At the r²SCAN level, FeIrAl2 (space group P4/mmm) shows an average spin moment per Fe atom including induced moments of 1.99 μ_B.